First-principles data

SnSi2O6 (C2) / HSE06 (remark: doubtful: it includes the strain energy of another functional's geometry) / mixing energy relative to SiO2 and SnO2 in the P3221 structure: 2.932 meV/atom